When Pb2CdSnTe4 [R3m] (+2% [0001] uniaxial strain, lateral dimensions fixed) is calculated with PBEsol, the lowest zone-center optical phonon frequency (negative if imaginary) is 36.41 1/cm.
We ran r²SCAN on W2V2CN3 [Pm] and found that its enthalpy of formation is -0.54 eV/atom.
When HgPb3STe3 [R3m] is calculated with OFR2, the enthalpy of formation is -0.23 eV/atom.
When TlIn3H4Te4 [P1] is calculated with rVV10, the bulk elastic modulus is 12 GPa.
We ran LDA on ZrTi5O6 [P-62m] (remark: doubtful: it includes the strain energy of another functional's geometry) and found that its enthalpy of formation is -3.06 eV/atom.
When SrCuAs [P6_3/mmc] is calculated with PBEsol, the DOS near E_F (about ±0.2 eV) is 0.111 states/eV per atom.
When Hf2VMo2 [R-3m] (+1.2% uniaxial strain along [11-20]) is calculated with r²SCAN, the lattice parameter along the a axis is 4.632 angstrom, the c-axis lattice parameter is 13.93 angstrom, the crystallographic density D_x is 11.44 g/cm3, the avg. NN distance r_NN is 2.699 angstrom, the shortest bond length from V to its first coordination sphere is 2.834 angstrom and the maximum first-shell bond length around vanadium is 3.190 angstrom.
We ran PBEsol+SOC on LaRu2Sb2 [I4/mmm] and found that its DOS near E_F (about ±0.2 eV) is 0.515 states/eV per atom.
When In3Al2As2NP2 [Cm] is calculated with TASK, the calculated energy band gap is 0.51 eV.
We ran HSE06 on SnPb2O4 [P1] ((001) plane strained biaxially by +3%) and found that its calculated energy band gap is 2.69 eV.
We ran mBEEF on Hf3CO2 [Immm] ((001) plane strained biaxially by -2%) and found that its calculated energy band gap is 0.00 eV.
When K2PbSnSb2 [P3m1] is calculated with PBEsol (remark: doubtful), the direction-averaged optical dielectric constant is 13.48 and the n_avg (long-wavelength limit, mean over directions) is 3.672.
We ran r²SCAN on Hf4C3O [Cmmm] and found that its crystallographic density D_x is 12.92 g/cm3, its avg. NN distance r_NN is 2.281 angstrom, its lattice parameter along the a axis is 6.555 angstrom, its cell parameter along the b axis is 9.218 angstrom, its c-axis lattice parameter is 3.259 angstrom and its average distance from the Hf site to its 6 nearest neighbors is 2.310 angstrom.
We ran r²SCAN on W3TaN4 [Pm] and found that its average volume per atom is 12.0 A^3/atom.
We ran HSE06 on cubic MnZrF6 [Fm-3m] (+1% biaxial strain in the (001) plane, other dimensions held) and found that its net spin moment is 0.62 μB/atom.
When Li2TlSbO4 [I-42m] is calculated with PBEsol (remark: without LO-TO splitting), the highest Γ-point phonon frequency is 675 1/cm.
When BeCdSi2P4 [I-4] is calculated with LDA (remark: doubtful: it includes the strain energy of another functional's geometry), the enthalpy of formation is -0.26 eV/atom.
As measured, unstrained CdO (phase not stated) has a band gap of 0.84 eV (indirect). We ran PBEsol+D3(BJ) on cadmium(II) oxide [R3m] (+2% [0001] uniaxial strain, lateral dimensions fixed) and found that its calculated energy band gap is 0.00 eV.
We ran r2SCAN+rVV10 on Zr6BSi2 [P-62m] and found that its DOS near E_F (about ±0.2 eV) is 0.752 states/eV per atom.
When ordered Hg0.5Mg0.5S0.25Te0.5Se0.25 [Amm2] is calculated with HSE06, the calculated min. direct gap is 1.197 eV and the m_h* (harmonic average over directions) is 0.270 m_e.
We ran PET-OMAD-S (machine-learned potential) on SnPbInI7 [Cm] and found that its bulk elastic modulus is 14 GPa.
When LaInS2 [P6_3/mmc] is calculated with PBEsol, the bulk elastic modulus is 43 GPa.
When chromium diboride [P6_3/mmc] is calculated with PBEsol (remark: without LO-TO splitting), the highest Γ-point phonon frequency is 1061 1/cm.
When CsClF6 [R-3] is calculated with r²SCAN, the enthalpy of formation is -1.29 eV/atom.